Computed values

We ran r²SCAN shifted to the HSE06 gap on YScPt2Sb2 [Pm] and found that its refractive index n for 589 nm light polarised at 33° to the c axis is 4.79, its refractive index for 589 nm light polarised at an angle of 13° to the a-axis is 4.82 and its refractive index n along [010] at λ = 589 nm is 4.82.
We ran r²SCAN+rVV10 shifted to the HSE06 gap on CsGeP [P63mc] and found that its ordinary refractive index at 589 nm is 3.70 and its c-axis refractive index at 589 nm is 3.17.
We ran r²SCAN shifted to the HSE06 gap on AgV2O6 (silver vanadium oxide) [C2/c] and found that its refractive index for 589 nm light polarised at an angle of 21° to the a-axis is 2.08, its refractive index n along [010] at λ = 589 nm is 2.26 and its refractive index n for 589 nm light polarised at 45° to the c axis is 2.47.
We ran r²SCAN+rVV10 shifted to the HSE06 gap on C6H5OF [P21] and found that its refractive index n for 589 nm light polarised at 24° to the c axis is 1.64, its refractive index n along [010] at λ = 589 nm is 1.76 and its refractive index for 589 nm light polarised at an angle of 41° to the a-axis is 1.95.